Simulation summary

Ta4GaSe4S4 in F-43m by MS1 → formation energy per atom -0.87 eV per atom
tetragonal Ba3Pb5O8 (barium lead oxide) in I4mm by rev-vdW-DF2 (remark: doubtful: it relaxed to a cell whose proportions differ from the given one's by over 8%) → formation energy per atom -1.79 eV per atom
rhombohedral Ca4Ag2AuBi intermetallic in R-3m by r2SCAN+D3(BJ) (remark: doubtful: it includes the strain energy of another functional's geometry) → formation energy per atom -0.61 eV per atom
tetragonal TaPt14Cu intermetallic in P4/mmm by DFT (PBEsol) → formation energy per atom -0.23 eV per atom
Y3RhAl3Sn2 in P-62m by DFT (PBEsol) → formation energy per atom -0.81 eV per atom
orthorhombic ZrTi5Ga2C2 (zirconium titanium gallium carbide) in Amm2 by DFT (PBEsol) → formation energy per atom -0.73 eV per atom
monoclinic ScInZnSe3 (scandium indium zinc selenide) in P2_1/m by r2SCAN meta-GGA → formation energy per atom -1.14 eV per atom
MgZnIn in P-6m2 by PET-OMat-S (machine-learned potential) → formation energy per atom -0.03 eV per atom
tetragonal Ta4W5 intermetallic in I4/mmm by PET-OMAD-S (machine-learned potential) → formation energy per atom -0.06 eV per atom
orthorhombic TiS3 (titanium trisulphide) in Cmcm, 2D sheet, 1L by MACE-MPA-0+D3(BJ) (machine-learned potential) → formation energy per atom -1.07 eV per atom
monoclinic Li2 Na2 O2 S2 Zr1 in C2/m by AM05 (remark: doubtful: it includes the strain energy of another functional's geometry) → formation energy per atom -1.80 eV per atom
hexagonal As1 N2 S1 Zr4 in P-6m2 by vdW-DF2 (remark: doubtful: it includes the strain energy of another functional's geometry) → formation energy per atom -1.40 eV per atom
Nb2RhCo2 in P4/mbm by SevenNet-0 (machine-learned potential) → formation energy per atom -0.21 eV per atom
tetragonal ScAg4 intermetallic in I4/m by AM05 (remark: doubtful: it includes the strain energy of another functional's geometry) → formation energy per atom -0.22 eV per atom
Li2BrI in Cm by HSE06 hybrid DFT → formation energy per atom -1.57 eV per atom
monoclinic Cs2SrSn2S4 (cesium strontium tin sulfide) in C2/m by PET-OMAD-S (machine-learned potential) → formation energy per atom -1.14 eV per atom